With DFT (PBE), we obtain for the AlGa$_3$N$_4$(11$\bar{2}$0) surface (space group P3m1) (8.0-Å-thick slab) a mean distance to the nearest neighbour of 1.892 Å, a distance between the film's outermost nuclei of 6.493 Å and a shortest distance between two atoms of 1.797 Å.
Calculations on substitutional phosphorus in a sheet of C (dopant: P, 12.5%) with PBE+D3 (remark: doubtful) yield a work function of 4.35 eV.
With DFT (PBE), we obtain for the HfTiCN(110) surface (space group P4/mmm) (4.5-Å-thick slab) a surface energy of 1.48 J/m2.
With DFT (PBEsol), we obtain for the (11-20) surface of Nb2AlC MAX phase (space group P63/mmc) (4.7 Å film) (remark: doubtful: it includes the strain energy of another functional's geometry) a surface energy of 2.88 J/m2.
With DFT (PBE), we obtain for Si$_2$CGe (space group Pmn2$_1$) a density of states within about 0.4 eV of the Fermi level of 0.099 states/eV per atom.
With DFT-LDA, we obtain for the (11-20) surface of PdAuAl4 (space group R-3m) (4.2 Å film) a density of states within about 0.2 eV of the Fermi level of 0.630 states/eV per atom.
Calculations on SnPb3Si4C5Ge3 (space group Pm) with r2SCAN meta-GGA yield a volume of 18.0 Å³/atom.
Calculations on As substituting for Se (site 7 of 7) in Zr2Pt3S3Se7 (space group P3m1) (14.3% As) with r²SCAN+D3(BJ) yield a lattice constant a of 3.704 Å, a lattice constant c of 27.07 Å, a mean distance from the doped site to its 3 nearest neighbours of 2.469 Å and a change in volume per atom of -2.019 %.